Simulation summary

Calculations on K2Hf4Zr2C3O6 in C2/m with r2SCAN yield a theoretical density of 7.47 g/cm³, a formation energy with respect to competing phases of 52 meV per atom, a cohesive energy of the solid of 6.96 eV atom⁻¹ and a D(E_F) of 0.15 per eV per atom.

Calculations on Au3Ti6N4 in P-31m with r2SCAN yield a theoretical density of 9.48 g/cm³, a cohesive energy of the solid of 5.79 eV atom⁻¹ and a D(E_F) of 0.64 per eV per atom.